Calculated properties

Within PBEsol, MgNi6As3P (space group P-6m2, no. 187) is found to have an average volume per atom of 12.7 Å3/atom.